First-principles data

TiHfS$_{2}$Se$_{2}$ (P2/m); rev-vdW-DF2; ΔE$_{f}$ -1.42 eV per atom